{"formula": "RuCo3Pt2Ni2", "sg": "P-4m2", "case": "at 4 GPa", "xc": "DFT (r2SCAN)", "net moment [μB per atom]": 1.27}